Crystal & Space group & Functional & Density of states within about 0.4 eV of the Fermi energy [states/eV per atom] \\
\hline
orthorhombic ThGa & Pnma, #62 & PBEsol & 0.882 \\